Calculated properties

orthorhombic Ti6CrGa5 (Immm, orthorhombic), (001) slab, 6.0-Å-thick slab by r2SCAN (remark: doubtful) -> average distance from each atom to its closest neighbor 2.733 Å, film thickness (nucleus to nucleus) 4.154 Å, min. internuclear distance 2.709 Å
Pt2CuZn (R-3m), (11-20) surface, 8.3 Å film by r2SCAN -> average distance from each atom to its closest neighbor 2.561 Å, film thickness (nucleus to nucleus) 7.194 Å, min. internuclear distance 2.501 Å
HfTiMoNi, (110) film, about 9 Å thick, with Co for the outermost Ni by PBEsol -> average distance from each atom to its closest neighbor 2.564 Å, thickness d from the bottommost to the topmost atom 6.715 Å, nearest-neighbor distance between a substituted site and the rest of the film 2.438 Å
hexagonal Hf3RhCo2Al3 (P-62m, hexagonal), (10-10) slab, 5.9-Å-thick slab by r2SCAN -> average distance from each atom to its closest neighbor 2.489 Å, film thickness (nucleus to nucleus) 4.577 Å, min. internuclear distance 2.420 Å
monoclinic In3Ga2Sn2 (C2/m, monoclinic), (100) slab, 10.2-Å-thick slab by PBEsol -> average distance from each atom to its closest neighbor 2.959 Å, film thickness (nucleus to nucleus) 9.155 Å, min. internuclear distance 2.765 Å
trigonal FePb2C6N6 (P-3, trigonal), two-dimensional crystal, 1-layer-thick film by r2SCAN+rVV10 -> average distance from each atom to its closest neighbor 1.359 Å, thickness d from the bottommost to the topmost atom 6.069 Å, cell parameter a 7.503 Å
monoclinic HfZrS2Te2 (P2/m, monoclinic), two-dimensional crystal, 1-layer-thick film by r2SCAN+D3(BJ) -> average distance from each atom to its closest neighbor 2.657 Å, thickness d from the bottommost to the topmost atom 3.760 Å, cell parameter a 3.799 Å, b-axis lattice constant 6.576 Å
ZrTiAg, (101)-cut slab, t ≈ 10 Å, outermost Ag atoms replaced with Zn by PBEsol -> average distance from each atom to its closest neighbor 2.765 Å, thickness d from the bottommost to the topmost atom 8.312 Å, nearest-neighbor distance between a substituted site and the rest of the film 2.680 Å